First-principles data

Formula & Space group & System & Method & Remark & Result & observed \\
\hline
Tl$_{2}$GeI$_{4}$ & I4/mmm, tetragonal & - & evGW0@r2SCAN & - & calculated smallest direct gap 1.140 eV & - \\
C$_{12}$H$_{14}$Ru & P2$_{1}$2$_{1}$2$_{1}$, orthorhombic & pressurized to 3 GPa & rev-vdW-DF2 & - & calculated smallest direct gap 2.912 eV & - \\
LiSn$_{2}$Cl$_{5}$ & P1, triclinic & - & DFT-HSE06 & - & calculated smallest direct gap 3.543 eV & - \\
SrGa$_{2}$AsPO$_{7}$ & R3, rhombohedral & - & DFT-PBEsol & - & calculated smallest direct gap 3.586 eV & - \\
Mg$_{8}$SnSi$_{3}$O$_{16}$ & Pm, monoclinic & - & DFT-HSE06 & - & calculated smallest direct gap 5.366 eV; median energy of the optical transitions 13.81 eV & - \\
CsNa$_{2}$TaSe$_{4}$ & I-42m, tetragonal & - & DFT-r2SCAN & - & calculated smallest direct gap 2.395 eV & - \\
SrPS$_{4}$ & P-1, triclinic & - & GW (G0W0@r2SCAN) & - & calculated smallest direct gap 3.959 eV & - \\
Mg4SnSiO8 & P3m1 & - & HSE03 & - & calculated smallest direct gap 4.508 eV & - \\
fcc Xe & Fm-3m, cubic & - & mTASK & - & calculated smallest direct gap 11.24 eV & band gap 9.33 eV (solid) \\
MgGa2GeO6 & R-3 & - & DFT-r2SCAN & - & calculated smallest direct gap 4.323 eV & - \\
C6H8Cl2N2Pt & P2/c & - & rVV10 & - & calculated smallest direct gap 1.284 eV & - \\
MgPb4SSe4 & I4/m & -1% biaxial strain in the (001) plane & DFT-HSE06 & doubtful: the k-points may have missed a band edge, or a crossing of bands & calculated smallest direct gap 1.452 eV & - \\
C$_{6}$Cl$_{4}$S$_{6}$Ru$_{2}$ & C2/m, monoclinic & pressurized to 2 GPa & BEEF-vdW & - & calculated smallest direct gap 2.023 eV & - \\
YTeF & P6$_{3}$/mmc, hexagonal & - & DFT-HSE06 & - & calculated smallest direct gap 1.745 eV & - \\
Ag$_{4}$Ge$_{2}$S$_{4}$TeSe & Cm, monoclinic & (001) plane strained biaxially by +2% & LAK & - & calculated smallest direct gap 1.080 eV & - \\
Ag2CaSiSSe3 & Cm & - & DFT-HSE06 & - & calculated smallest direct gap 2.538 eV; hole mass (harmonic mean over directions) 0.590 m_e & - \\
KVCl6 & F-43m & +2% uniaxial strain along [111], other dimensions held & DFT-HSE06 & - & calculated smallest direct gap 2.028 eV; energy relative to the unstrained cell 0.143 meV/atom; uniaxial stress, positive in tension 0.191 GPa & - \\
BeZn$_{5}$S$_{5}$Se & P3m1, trigonal & - & RS-DDH & - & calculated smallest direct gap 3.111 eV & - \\
C$_{4}$H$_{12}$Ag$_{2}$N$_{4}$O$_{8}$Pt & P2$_{1}$/c, monoclinic & - & rVV10 & - & calculated smallest direct gap 1.077 eV & - \\
AlGaS$_{2}$Se & Cmc2$_{1}$, orthorhombic & (010) plane strained biaxially by -1.6% & HSE06+D3 & - & calculated smallest direct gap 3.523 eV; hole mass (harmonic mean over directions) 1.395 m_e; energy relative to the unstrained cell 5.816 meV/atom; mean in-plane stress, positive in tension -2.768 GPa & - \\
KTlO & C2/m, monoclinic & uniaxially strained by +1.6% along [100], zero transverse strain & GW (G0W0@HSE06) & - & calculated smallest direct gap 2.963 eV & - \\
Ba$_{2}$Ca$_{2}$Sb$_{2}$Se & I4/mmm, tetragonal & - & DFT-HSE06 & - & calculated smallest direct gap 1.140 eV; hole mass (harmonic mean over directions) 0.451 m_e & - \\
CsTaAs$_{2}$O$_{8}$ & C2/m, monoclinic & under biaxial strain of +1% in the (010) plane, other dimensions fixed & LC-ωPBE & - & calculated smallest direct gap 10.86 eV & - \\
Sn$_{4}$GeS$_{4}$Se & R3m, rhombohedral & - & DFT-r2SCAN & - & calculated smallest direct gap 0.359 eV & - \\